First-principles data

aqueous [Ta(C2H2O3)(OH)4]⁻, octahedral, singlet, ligand bound by 1 alcohol O and 1 carboxyl O; ligand, in any protonation state: glycolate / B3LYP-D4/C-PCM with 12 explicit outer waters / mean bond length from Ta to the ligand's alcohol O: 1.992 Å / average Ta–O bond distance for coordinated carboxy groups: 2.156 Å / d_avg(Ta–OH): 1.979 Å / number of solute–H···OH₂ hydrogen bonds to the outer waters: 4 / hydrogen-bond number NHB (donor: outer waters, acceptor: solute): 8